Computed values

1. Au-Pd-Sn compound AuPd2Sn (space group P4/mmm, no. 123): DFT (PBEsol) Debye temperature (elastic) 221.9 K
2. FeCo4Ni (space group P3m1): DFT (r2SCAN) volume 10.9 Å^3/atom